| compound | space group | theory | remark | result | experimental value |
|---|---|---|---|---|---|
| GaKAs₂O₇ | P-1, No. 2 | DFT (r2SCAN) | has imaginary modes | electronic part of the relative permittivity (εel) 2.92; n 1.71; birefringence δ 0.043; R (below Eg) 0.069; electronic contribution to the polarizability 14.2 Å³ per formula unit; maximum polar-mode LO frequency ωLO 975 cm^-1 | - |
| CaAg₂S₂ (calcium silver sulfide) | P-3m1, No. 164 | hybrid DFT (HSE06) | - | electronic part of the relative permittivity (εel) 5.97; n 2.44; birefringence δ 0.074; R (below Eg) 0.176; electronic contribution to the polarizability 15.4 Å³ per formula unit | - |
| Ca₃CoNb₂O₉ (calcium cobalt niobium oxide) | P2₁/c, No. 14 | r2SCAN+U and HSE06 | - | electronic part of the relative permittivity (εel) 4.38; ionic part of the relative permittivity 24.7; n 2.09; birefringence δ 0.022; R (below Eg) 0.125; electronic contribution to the polarizability 22.7 Å³ per formula unit | - |
| LuYO₃ (lutetium yttrium oxide) | Pnma, No. 62 | hybrid DFT (HSE06) | - | electronic part of the relative permittivity (εel) 3.90; n 1.98; birefringence δ 0.049; R (below Eg) 0.107; electronic contribution to the polarizability 7.90 Å³ per formula unit | - |
| CrI₂ (chromium iodide) | C2/m, No. 12 | r2SCAN+U+rVV10 and HSE06 | - | electronic part of the relative permittivity (εel) 4.58; ionic part of the relative permittivity 2.31; n 2.14; birefringence δ 0.295; R (below Eg) 0.132; electronic contribution to the polarizability 13.2 Å³ per formula unit | - |
| Ba₂CuAlF₉ (barium copper aluminum fluoride) | P2₁, No. 4 | r2SCAN and HSE06 | has imaginary modes | electronic part of the relative permittivity (εel) 2.27; n 1.51; birefringence δ 0.014; R (below Eg) 0.041; electronic contribution to the polarizability 12.9 Å³ per formula unit; maximum polar-mode LO frequency ωLO 701 cm^-1 | - |
| Mg2TeS | P3m1 | hybrid DFT (HSE06) | - | electronic part of the relative permittivity (εel) 4.50; n 2.12; birefringence δ 0.014; R (below Eg) 0.129; electronic contribution to the polarizability 14.2 Å³ per formula unit | - |
| MgHgTe₂ (magnesium mercury telluride) | R3m, No. 160 | hybrid DFT (HSE06) | - | electronic part of the relative permittivity (εel) 7.66; n 2.77; birefringence δ 0.143; R (below Eg) 0.220; electronic contribution to the polarizability 22.4 Å³ per formula unit | - |
| LaB₃O₆ | C2/c, No. 15 | hybrid DFT (HSE06) | - | electronic part of the relative permittivity (εel) 3.03; n 1.74; birefringence δ 0.101; R (below Eg) 0.073; electronic contribution to the polarizability 10.2 Å³ per formula unit | refractive index 1.769 (monoclinic, single crystal, at 589 nm, middle principal value) |
| PrZr₃F₁₅ (praseodymium zirconium fluoride) | R3m, No. 160 | DFT (r2SCAN) | - | electronic part of the relative permittivity (εel) 2.43; ionic part of the relative permittivity 9.83; n 1.56; birefringence δ 0.001; R (below Eg) 0.048; electronic contribution to the polarizability 21.0 Å³ per formula unit | - |
| Rb₂Co(H₂P₂O₇)₂·2H₂O | P-1, No. 2 | r2SCAN+U and HSE06 | - | electronic part of the relative permittivity (εel) 2.28; ionic part of the relative permittivity 3.14; n 1.51; birefringence δ 0.032; R (below Eg) 0.041; electronic contribution to the polarizability 26.5 Å³ per formula unit | - |
| tavorite-type VPO₄F | - | hybrid DFT (HSE06) | - | electronic part of the relative permittivity (εel) 3.79; n 1.95; birefringence δ 0.342; R (below Eg) 0.103; electronic contribution to the polarizability 9.32 Å³ per formula unit | - |